{"formula": "wurtzite aluminium nitride", "sg": "P6₃mc, hexagonal", "case": "Al-on-N antisite (AlN), charge +3, spin 1/2, about C1 symmetry, nucleus: Al with 3 N at 1.79 to 1.94 Å and 1 Al at 2.31 Å, 2.31 Å from the atom with the most spin", "xc": "HSE06", "remark": "this charge is never the stable one", "quadrupole coupling eQVzz/h of ²⁷Al [MHz]": -19.1, "field-gradient asymmetry η": 0.86, "net spin on the atom (in its Voronoi cell) [electrons]": 0.181, "net s spin on the atom (in its PAW sphere) [electrons]": 0.013, "net p spin on the atom (in its PAW sphere) [electrons]": 0.054, "net d spin on the atom (in its PAW sphere) [electrons]": 0.015}